First-principles data

Formula & Symmetry & Functional & Result & experiment \\
\hline
CsGdZnTe$_3$ & Cmcm, No. 63 & DFT-PBE & Gd spin moment 6.89 Bohr magnetons & - \\
cubic SrTiO3 & Pm-3m & rev-vdW-DF2 & length of lattice vector a 3.913 Å & a = 3.905 Å (cubic perovskite, bulk) \\
chalcopyrite MnGeAs$_2$ & - & SCAN & computed E$_{gap}$ 0.99 eV & - \\
Ce$_{15}$B$_8$N$_{25}$ & R-3c, No. 167 & B3LYP & computed smallest direct gap 0.81 eV & - \\